With HSEsol, we obtain for SnSi2 in P3m1, trigonal a computed band-gap energy of 0.19 eV.
Experimentally, unstrained As2S3 (monoclinic, P21/c) has a band gap of 2.5 eV. With evGW0@r2SCAN, we obtain for orpiment (As2S3) (-3.6% uniaxial strain along [001], other dimensions held) a computed band-gap energy of 2.70 eV.
Calculations on Cs2TlI3 in Immm, orthorhombic with mTASK yield a computed band-gap energy of 5.52 eV.
As measured, unstrained TlCl (Pm-3m) has a band gap of 3.22 eV (indirect). With hybrid DFT (HSE06), we obtain for B1 TlCl (-2% biaxial strain in the (110) plane) a computed band-gap energy of 3.17 eV.
With HSE12s, we obtain for NbMo in Pm-3m, cubic a computed band-gap energy of 0.00 eV.
With DFT (LDA), we obtain for NbPt2Se6 in C2/m, monoclinic a computed band-gap energy of 0.00 eV.
Calculations on Ga7PAs2Sb4 in R3m, rhombohedral with MS1 yield a computed band-gap energy of 0.00 eV.
Calculations on C6H6IN in P21/m, monoclinic with r2SCAN+D3(BJ) yield a computed band-gap energy of 3.77 eV.
Calculations on Mg6SeS2Te3 in P31m, trigonal (+1% biaxial strain in the (0001) plane) with r2SCAN0 yield a computed band-gap energy of 3.50 eV.
Calculations on NbNO2F6 in C2/m, monoclinic with rev-vdW-DF2 yield a computed band-gap energy of 3.50 eV.
Calculations on CuAl2O4 in Fd-3m with r2SCAN+SOC yield a computed band-gap energy of 0.00 eV.
With DFT (PBEsol), we obtain for Mn2Rh5Cu in I4/mmm, tetragonal (at 16 GPa) (remark: not the ground state) a computed band-gap energy of 0.00 eV.
With hybrid DFT (HSE06), we obtain for C12H20CoN2O12 in C2/m, monoclinic (at 1.5 GPa) a computed band-gap energy of 2.83 eV.
In experiments on unstrained TaSe2 (2H, P63/mmc), the band gap is 0 eV (a metal, no gap). Calculations on TaSe2 in R-3m, rhombohedral (+2.4% uniaxial strain along [1-100], other dimensions held) with HSE06+D3(BJ) yield a computed band-gap energy of 0.00 eV.
Calculations on PbSnSe2 in P21/m, monoclinic with M06-HF yield a computed band-gap energy of 5.48 eV.
Calculations on InB7P6As2 in P3m1, trigonal (+1.6% biaxial strain in the (0001) plane) with rev-vdW-DF2 yield a computed band-gap energy of 0.00 eV.
Calculations on Sn5SSe3Te in I4mm (at 1.5 GPa) with SCAN (remark: doubtful: the gap is so narrow that the bands may be crossed or inverted) yield a computed band-gap energy of 0.02 eV.
With MN15, we obtain for NaCaLuH6 in P-6, hexagonal (+1.6% biaxial strain in the (11-20) plane, other dimensions held) a computed band-gap energy of 5.90 eV.
Calculations on NaGaCl3Br in Cm (-3.6% uniaxial strain along [010]) with hybrid DFT (HSE06) yield a computed band-gap energy of 5.33 eV.
Calculations on Cu2HgSiS2TeSe in P1, triclinic (-1.5% biaxial strain in the (001) plane) with hybrid DFT (HSE06) yield a computed band-gap energy of 1.29 eV.
With DFT (r2SCAN), we obtain for half-Heusler LiInSn in F-43m, cubic a computed band-gap energy of 0.00 eV.
With evGW0@r2SCAN, we obtain for K4CdCl6 in R-3c, rhombohedral a computed band-gap energy of 7.22 eV.
With hybrid DFT (HSE06), we obtain for Mg2Zn3STe4 in R3m, rhombohedral a computed band-gap energy of 1.62 eV.
With r2SCAN+D3(BJ), we obtain for C2H4N4 in P21/c, monoclinic (at 1.5 GPa) a computed band-gap energy of 5.29 eV.